Calculated properties

compound  symmetry  case  functional  result
NiSi2  Fm-3m  +3.6% biaxial strain in the (111) plane, other dimensions held  GAM  in-plane ρ_0 × λ (⊥ c) 11.78 10⁻¹⁶ Ω m²; c-axis resistivity–mean free path product 13.25 10⁻¹⁶ Ω m²
IrB (iridium monoboride)  P4/nmm, tetragonal  -  PBEsol  in-plane ρ_0 × λ (⊥ c) 9.182 10⁻¹⁶ Ω m²; c-axis resistivity–mean free path product 21.16 10⁻¹⁶ Ω m²
SrPtGa  P-6m2, hexagonal  -  r²SCAN  in-plane ρ_0 × λ (⊥ c) 10.62 10⁻¹⁶ Ω m²; c-axis resistivity–mean free path product 19.19 10⁻¹⁶ Ω m²
LaScRu  P4/nmm, tetragonal  -  PBEsol  in-plane ρ_0 × λ (⊥ c) 20.76 10⁻¹⁶ Ω m²; c-axis resistivity–mean free path product 17.20 10⁻¹⁶ Ω m²; Poisson's ratio (Voigt–Reuss–Hill average) 0.377
CaPdAgGa  R3m  on the lattice of CaPdCuGa  PBEsol  in-plane ρ_0 × λ (⊥ c) 8.225 10⁻¹⁶ Ω m²; c-axis resistivity–mean free path product 19.73 10⁻¹⁶ Ω m²
SrCa  R-3m  -  SOGGA11  in-plane ρ_0 × λ (⊥ c) 14.63 10⁻¹⁶ Ω m²; c-axis resistivity–mean free path product 14.58 10⁻¹⁶ Ω m²
YPdSi2  R-3m, rhombohedral  lattice parameters set to YPdGe2 values  r²SCAN  in-plane ρ_0 × λ (⊥ c) 15.18 10⁻¹⁶ Ω m²; c-axis resistivity–mean free path product 16.66 10⁻¹⁶ Ω m²
AlHfZn  I4mm, tetragonal  -  r²SCAN+rVV10  in-plane ρ_0 × λ (⊥ c) 9.346 10⁻¹⁶ Ω m²; c-axis resistivity–mean free path product 25.20 10⁻¹⁶ Ω m²
alpha-titanium  P63/mmc, hexagonal  +1% [0001] uniaxial strain  r²SCAN  in-plane ρ_0 × λ (⊥ c) 13.40 10⁻¹⁶ Ω m²; c-axis resistivity–mean free path product 10.45 10⁻¹⁶ Ω m²; ΔE vs. the undeformed cell 0.955 meV per atom; σ_uniaxial (tensile > 0) 1.619 GPa
body-centered tetragonal indium metal  -  -  OFR2  in-plane ρ_0 × λ (⊥ c) 7.405 10⁻¹⁶ Ω m²; c-axis resistivity–mean free path product 7.208 10⁻¹⁶ Ω m²
MgScPt  I4mm  on the lattice of MgScNi  r²SCAN  in-plane ρ_0 × λ (⊥ c) 12.18 10⁻¹⁶ Ω m²; c-axis resistivity–mean free path product 9.100 10⁻¹⁶ Ω m²
RhPd  R-3m, rhombohedral  -  PBEsol  in-plane ρ_0 × λ (⊥ c) 4.037 10⁻¹⁶ Ω m²; c-axis resistivity–mean free path product 3.878 10⁻¹⁶ Ω m²
TaTiZnGa  I-4m2, tetragonal  lattice parameters set to ZrTiZnGa values  r²SCAN  in-plane ρ_0 × λ (⊥ c) 9.597 10⁻¹⁶ Ω m²; c-axis resistivity–mean free path product 26.36 10⁻¹⁶ Ω m²
CaPdGaGe  R3m  -  r²SCAN+D3(BJ)-ATM  in-plane ρ_0 × λ (⊥ c) 12.49 10⁻¹⁶ Ω m²; c-axis resistivity–mean free path product 18.52 10⁻¹⁶ Ω m²
YPt2Ga3  P6/mmm  -  PBEsol  in-plane ρ_0 × λ (⊥ c) 13.13 10⁻¹⁶ Ω m²; c-axis resistivity–mean free path product 13.83 10⁻¹⁶ Ω m²; Poisson's ratio (Voigt–Reuss–Hill average) 0.311; polycrystalline longitudinal elastic wave velocity v_l 4.494 km/s; S-wave velocity of the polycrystalline material 2.352 km/s; Debye temperature from elastic constants 303.6 K
MoN (molybdenum mononitride)  R3m, rhombohedral  lattice parameters set to TiN values  r²SCAN  in-plane ρ_0 × λ (⊥ c) 5.978 10⁻¹⁶ Ω m²; c-axis resistivity–mean free path product 21.70 10⁻¹⁶ Ω m²